{"formula": "Ag6TaF12", "sg": "R-3, #148", "xc": "r²SCAN", "% change in a per 1% change in cell volume": 0.28, "percentage lattice strain Δc/c at 1% volume dilatation": 0.43}
{"formula": "DyPtAs", "sg": "P6_3/mmc, #194", "xc": "r²SCAN", "% change in a per 1% change in cell volume": 0.20, "percentage lattice strain Δc/c at 1% volume dilatation": 0.60}
{"formula": "K2Li14Zr3O14", "sg": "Immm", "xc": "r²SCAN", "% change in a per 1% change in cell volume": 0.21, "Δb/b (%) per 1% ΔV/V": 0.43, "percentage lattice strain Δc/c at 1% volume dilatation": 0.36}
{"formula": "GdCuO2", "sg": "P6_3/mmc, #194", "xc": "r²SCAN", "% change in a per 1% change in cell volume": 0.42, "percentage lattice strain Δc/c at 1% volume dilatation": 0.16}
{"formula": "Sr3Si2B6O16", "sg": "P-1, #2", "xc": "r²SCAN", "% change in a per 1% change in cell volume": 0.24, "Δb/b (%) per 1% ΔV/V": 0.50, "percentage lattice strain Δc/c at 1% volume dilatation": 0.23}
{"formula": "Pr2Ti2O5S2", "sg": "I4/mmm, #139", "xc": "r²SCAN", "% change in a per 1% change in cell volume": 0.23, "percentage lattice strain Δc/c at 1% volume dilatation": 0.54}
{"formula": "YIr2B2", "sg": "Fddd, #70", "xc": "r²SCAN", "% change in a per 1% change in cell volume": 0.55, "Δb/b (%) per 1% ΔV/V": 0.26, "percentage lattice strain Δc/c at 1% volume dilatation": 0.19}
{"formula": "Dy(HCO2)3", "sg": "R3m", "xc": "r²SCAN", "% change in a per 1% change in cell volume": 0.29, "percentage lattice strain Δc/c at 1% volume dilatation": 0.42}
{"formula": "Sc5Ti3N8", "sg": "R-3m, #166", "xc": "r²SCAN", "% change in a per 1% change in cell volume": 0.34, "percentage lattice strain Δc/c at 1% volume dilatation": 0.33}
{"formula": "Nb2V2C3", "sg": "C2/m, #12", "xc": "r²SCAN", "% change in a per 1% change in cell volume": 0.29, "Δb/b (%) per 1% ΔV/V": 0.33, "percentage lattice strain Δc/c at 1% volume dilatation": 0.38}
{"formula": "AlV3O9", "sg": "C2/c, #15", "xc": "r²SCAN", "% change in a per 1% change in cell volume": 0.41, "Δb/b (%) per 1% ΔV/V": 0.17, "percentage lattice strain Δc/c at 1% volume dilatation": 0.43}
{"formula": "ScGa2", "sg": "Imma", "xc": "r²SCAN", "% change in a per 1% change in cell volume": 0.21, "Δb/b (%) per 1% ΔV/V": 0.38, "percentage lattice strain Δc/c at 1% volume dilatation": 0.41}